First-principles data

Q: What does rev-vdW-DF2//r²SCAN+rVV10 give for the etch step *TaF2 + *F → TaF3(g) (the Ta is an adatom, and takes F from the terrace) on Ta(110) with 3.3 F/nm² on the terrace (1.23 nm² surface cell) (remark: not checked against measurements; a structure isn't fully relaxed)?
A: The E_rxn to the isolated products is 4.09 eV, the desorption energy of the product molecule is 3.17 eV and the ΔE_des of the volatile product from its most stable adsorbed configuration located is 3.49 eV.

Task: estimate the RPBE//rev-vdW-DF2 result for the reaction Hf(cyclo[CCHCHCHCH])CpCl* → Hf(cyclo[CCHCHCHCH])(Cp)* + Cl* on Hf/N-terminated HfN(100) (remark: this method puts whole depositions too far uphill).
Answer: ΔrE for separately adsorbed species 0.06 eV

Q: What does r²SCAN on r²SCAN+rVV10 geometries give for the reaction Ge-Se + H2O → Ge-OH + H-Se of one molecule with one Ge-Se bond in a-GeSe2 (at one 2.4 Å bond picked for a low product, with the attacked Ge bonded to 4 Se, and the leaving Se to 1 Se and 1 Ge at an angle of 108° to the bond) (remark: the same calculation in r2SCAN+rVV10 missed its lab check on reaction energies; a learned potential made the glass)?
A: The reaction energy relative to the gas-phase molecule and the pristine glass (negative = exothermic) is -0.10 eV.

Q: What does rev-vdW-DF2 give for the surface reaction BHCl2_ads → BHCl_ads + Cl_ads on single-crystal Rh(100) (remark: not checked against measurements)?
A: The ΔrE for separately adsorbed species is -0.58 eV.

Task: estimate the ωB97M-V//r²SCAN+rVV10 result for the reaction O-H* + O-SiHMe2* → (O)2SiMe2* + H2 (later ligand exchange; following O-H* + SiH2Me2 → O-SiHMe2* + H2; the grafted Si is bonded to one O of the surface) on amorphous SiO2 with a surface OH concentration of 4.1 per nm² (1.45 nm² surface cell) (remark: not checked against measurements; one patch of a glass that a learned potential made).
Answer: energy of reaction to the separated products -0.60 eV, ΔE_rxn (adsorbed products, before desorption) -0.67 eV and desorption energy E_des (gaseous product) 0.06 eV

Q: What does rev-vdW-DF2 on r²SCAN+rVV10 geometries give for the reaction S-S + HBr → S-Br + H-S of one molecule with one S-S bond in a-GeS2 (one bond chosen as typical (2.06 Å), attacked S coordinated by 1 S and 1 Ge, leaving S by 1 S and 1 Ge, angle to the bond 102°) (remark: the same calculation in r2SCAN+rVV10 missed its lab check on reaction energies; a learned potential made the glass)?
A: The reaction energy relative to the gas-phase molecule and the pristine glass (negative = exothermic) is 0.15 eV.

Q: What does r²SCAN+rVV10//rev-vdW-DF2 give for the surface reaction CH3CH2OH_ads → CH3CH2O_ads + H_ads on single-crystal Pt(111) (remark: not checked against measurements)?
A: The ΔrE for separately adsorbed species is 0.22 eV.

Q: What does RPBE//r²SCAN+rVV10 give for the ligand transfer F* + TiCl4 → Cl* + TiFCl3, which hands Cl to a top In atom (originally bonded to 6 F; already with 2 Cl in place of as many F) on InF3(01-12) (1.17 nm² cell) (remark: not checked against measurements; the ligand ends on another atom)?
A: The reaction energy from the separated reactants to the separated products is -0.08 eV.

Q: What does r²SCAN+rVV10//rev-vdW-DF2 give for the reaction RuO(EtCp)* → RuO* + (EtCp)* on Ru(10-11) (remark: this method puts whole depositions too far uphill)?
A: The ΔrE for separately adsorbed species is -0.45 eV.

Task: estimate the optB88-vdW//rev-vdW-DF2 result for scission of surface-bound Ti(CH2)Cl3 into surface-bound TiCl3 and CH2 on the Si/Ti termination of Ti5Si3(0001) (remark: this method puts whole depositions too far uphill; the program warned about an electronic state).
Answer: ΔrE for separately adsorbed species -1.25 eV

Q: What does optB88-vdW//rev-vdW-DF2 give for the reaction W(cyclo[CCHCHCHCHCH])* → W* + cyclo[CCHCHCHCHCH]* on Si-terminated tetragonal WSi2(112) precovered with 14.5 Si per nm² (1.24 nm² cell) (remark: this method puts whole depositions too far uphill; the surface itself rearranges; the layer rearranges into a higher form than its reference, and a lower one may exist; an adsorbed state may be short-lived; the layer rearranges into a lower form than its reference; the search may have missed a lower arrangement of the layer)?
A: The ΔrE for separately adsorbed species is -0.11 eV.

Q: What does rev-vdW-DF2 give for the reaction Cu(hfac)(vtms)* + O* → Cu(vtms)* + CF3C(O)2CHC(CF3)O* on Cu(111) (hfac: hexafluoroacetylacetonate, vtms: vinyltrimethylsilane, SiC5H12) (remark: this method puts whole depositions too far uphill)?
A: The ΔrE for separately adsorbed species is 0.20 eV.